- tetragonal Tl4USe5 (space group I4/m): r2SCAN+rVV10 calculated least direct gap 0.76 eV, calculated band gap with spin-orbit coupling 0.56 eV
- Li2PaSnCl8 (space group P-1): r2SCAN+rVV10 other spins edge below the valence band top 1.54 eV, other spins edge above the conduction band bottom 0.31 eV
- CsNa2BS3 (space group Pmmn): r2SCAN+rVV10 shifted to the HSE06 gap onset of direct absorption at 1 per μm 4.28 eV, calculated onset above band gap 0.81 eV, onset of direct absorption at 10 per μm 4.54 eV, direct absorption at 589 nm 0.00 per μm, efficiency of an ideal solar cell 0.5 μm thick by direct absorption 0.1 %
- Zr6C5 (space group C2/m): r2SCAN meta-GGA elastic constant (C44) 148 GPa, elastic constant (C55) 150 GPa, elastic constant (C66) 145 GPa, elastic constant (C15) -7.2 GPa, elastic constant (C25) 10.9 GPa, elastic constant (C35) 1.0 GPa
- triclinic CoSiF6·6H2O (space group P-1): r2SCAN+U+rVV10 electron density of states mass 21 m_e, effective density of conduction states at 300 K 2.4e+21 per cm³, distance to the next conduction band of its spin 0.78 eV, distance to the conduction bottom of the other spin 0.73 eV, hole density of states mass 18 m_e, effective density of valence states at 300 K 2e+21 per cm³
- tetragonal Ti2Co2Ir2ZnIn (space group P-4m2): r2SCAN meta-GGA formation energy -0.52 eV/atom
- GdCuO2 (space group P63/mmc): r2SCAN meta-GGA Curie Weiss temperature -25 K
- trigonal Fe2Ni (space group P-3m1): r2SCAN meta-GGA absorption of a small sphere in water (400 to 700 nm) 15 μm²/μm³, absorption of a small sphere in water (700 to 1350 nm) 5.7 μm²/μm³
- Y2Mn3Si5 (space group Cm): r2SCAN meta-GGA plasma frequency 1.53 eV, rms Fermi velocity 1.82 ×10⁵ m/s, resistivity times mean free path 42.1 ×10⁻¹⁶ Ω m², lowest plasma frequency 1.10 eV, highest plasma frequency 2.06 eV, resistivity times mean free path along best axis 24.0 ×10⁻¹⁶ Ω m²
- rhombohedral YScSbSe (space group R3m): r2SCAN+rVV10 mean Bader charge (Y) 1.59 e, mean Bader charge (Sc) 1.60 e, mean Bader charge (Sb) -1.63 e, mean Bader charge (Se) -1.56 e
- trigonal RhPtSn2 (space group P-3m1): r2SCAN meta-GGA permittivity at 633 nm (ε1) -10, permittivity at 633 nm (ε2) 11
- Ni3Sn-type Ti3In: r2SCAN meta-GGA formation energy -0.18 eV/atom
- Y4ScSe5 (space group I4/mmm): r2SCAN meta-GGA daylight through a 10 nm film 76 %, width of hyperbolic range 0.00 eV, mean interband ε2 from 800 to 2500 nm 7.2
- monoclinic Ca3Ce2TiAs6 (space group C2/m): r2SCAN meta-GGA formation energy -1.37 eV/atom
- tetragonal InGa2Sn2 (space group P4/mbm): r2SCAN meta-GGA quadrupole coupling size (Ga) 8.19 MHz, highest NQR line (Ga) 4.48 MHz, field gradient Vzz (Sn) -4.54 ×10²¹ V/m², field gradient's asymmetry (Sn) 0.79
- monoclinic Pd8Si2As (space group C2/m): r2SCAN meta-GGA mean Bader basin volume (Pd) 15.9 Å³, mean Bader basin volume (Si) 9.9 Å³, mean Bader basin volume (As) 14.9 Å³